{"compound": "La2Sc2N2O3", "space_group": "Cm", "method": "PBEsol", "cell volume per atom [Å3/atom]": 15.4}
{"compound": "monoclinic Pd5Te2(001) slab", "space_group": "C2/m", "system": "11.8 Å thick layer", "method": "PBEsol", "remark": "doubtful: a label or description may not fit the structure that was computed", "surface energy per unit area [J m-2]": 0.85}
{"compound": "rhombohedral Rh6Al6SiGe2", "space_group": "R-3", "method": "HSE06", "theoretical band gap [eV]": 0.00}
{"compound": "rhombohedral Bi6TeO12", "space_group": "R-3", "method": "B3LYP", "theoretical width of the largest electronic gap close to EF [eV]": 4.192, "theoretical HOMO-LUMO energy gap ΔEHL [eV]": 4.192}
{"compound": "monoclinic Cs2SrZn2S4(010) slab", "space_group": "C2/m", "system": "8.1 Å thick layer", "method": "HSE06", "IP [eV]": 4.79}
{"compound": "Cs2AgNbS4", "space_group": "Fddd", "system": "(010) surface, 14.1 Å film", "method": "HISS+SOC", "theoretical minimum direct energy gap [eV]": 3.130}
{"compound": "monoclinic Ga6N5Sb", "space_group": "Pm", "system": "neutral missing Ga atom (site 4 of 6), supercell size: 24 atoms", "method": "AM05", "average DOS within approximately ±0.4 eV of the Fermi level [states/eV per atom]": 0.305}
{"compound": "Mn5FeCo6", "space_group": "Cmmm", "system": "(010) surface, 17.9 Å film", "method": "HISS", "remark": "doubtful: the cells may be in different spin or electronic states, so their differences needn't come from the stated change", "workfunction [eV]": 4.11}
{"compound": "hexagonal MnCrIr6", "space_group": "P-6m2", "method": "r2SCAN", "mass density [g/cm³]": 19.02, "mean distance to the closest neighbouring atom [Å]": 2.659, "cell length a [Å]": 5.422, "lattice parameter c [Å]": 4.322, "average distance d_avg from Cr to the 12 nearest atoms [Å]": 2.684, "average distance d_avg from Mn to the 12 nearest atoms [Å]": 2.686}
{"compound": "trigonal Rb2PtC6N6", "space_group": "P-31m", "method": "r2SCAN", "formation energy per atom [eV per atom]": -0.04}
{"compound": "tetragonal B5N4P(100) slab", "space_group": "I-4", "system": "9.0 Å thick layer", "method": "HSE06", "surface energy per unit area [J m-2]": 3.14}
{"compound": "orthorhombic Y2InN(110) slab", "space_group": "Cmcm", "system": "10.3 Å thick layer", "method": "HSE06", "theoretical band gap [eV]": 0.00}
{"compound": "KBiS2", "space_group": "P-3m1", "system": "(10-10) surface, 10.5 Å film", "method": "r2SCAN", "CBM depth below vacuum [eV]": 3.28}
{"compound": "tetragonal HfTa2MoC4", "space_group": "I-4m2", "method": "PBEsol", "average DOS within approximately ±0.4 eV of the Fermi level [states/eV per atom]": 0.384}
{"compound": "orthorhombic ordered In0.2Ga0.8N", "space_group": "Imm2", "system": "P on the N site (next to 2 Ga and 2 In), substituted fraction x = 1/15", "method": "r2SCAN", "ΔE_sub [eV]": 1.88}
{"compound": "rhombohedral Sc2GeS(10-10) slab", "space_group": "R-3m", "system": "4.3 Å thick layer", "method": "HSE06", "workfunction [eV]": 3.46}
{"compound": "La2Pd6Zn", "space_group": "P-3m1", "system": "(10-11) surface, 7.6 Å film", "method": "r2SCAN+SOC", "workfunction [eV]": 2.82}
{"compound": "V2Te9", "space_group": "C2/c", "method": "rVV10", "average DOS within approximately ±0.4 eV of the Fermi level [states/eV per atom]": 0.448}
{"compound": "rhombohedral InBP2", "space_group": "R3m", "method": "BLYP", "average DOS within approximately ±0.4 eV of the Fermi level [states/eV per atom]": 0.074}
{"compound": "MoIrSi", "space_group": "Pnma", "system": "Ga substituting for Si, 1 in 8", "method": "HSE06", "average DOS within approximately ±0.4 eV of the Fermi level [states/eV per atom]": 0.347}
{"compound": "Al5PSb4", "space_group": "I-4", "system": "(100) surface, 19.0 Å film", "method": "PBEsol", "surface energy per unit area [J m-2]": 0.99}
{"compound": "tetragonal ordered In0.2Al0.8Sb(100) slab", "space_group": "I-4", "system": "19.7 Å thick layer", "method": "HISS+SOC", "IP [eV]": 5.14}
{"compound": "MgSeO4", "space_group": "Pnma", "system": "P substituting for O (site 3 of 3), 1 in 32", "method": "HSE06", "cell length a [Å]": 8.978, "length of lattice vector b [Å]": 7.000, "lattice parameter c [Å]": 5.122, "average distance from the dopant site to its nearest neighbor [Å]": 2.182, "volume change per atom [%]": 6.340}
{"compound": "rhombohedral Ba2AuP(11-20) slab", "space_group": "R3m", "system": "6.8 Å thick layer", "method": "HSE06", "theoretical band gap [eV]": 1.15}